Computed values

Within DFT-HSE06, Sr7ZnMn16F48 [P31m] (anion: F) is found to have a hydrolysis energy (forming HF) of 0.38 eV per H₂O.